First-principles data

## Rh(111) with 1.0 Cl/nm² on the terrace, etch step *Rh + *Cl → RhCl(g) (the Rh is an adatom, and takes Cl from the terrace), 0.99 nm² cell
r2SCAN+rVV10 results
remark: its electronic state is in doubt; r2SCAN+rVV10's magnetism here may be an artefact
r(Rh-Cl) at the TS, bond formed: 2.77 Å
r‡(Rh-Cl), shorter of two cleaved bonds: 2.62 Å
Rh–Cl distance at the saddle point, longer of two bonds broken by the reaction: 3.40 Å
ω_imag at the TS, lower bound on its absolute value: 82 1/cm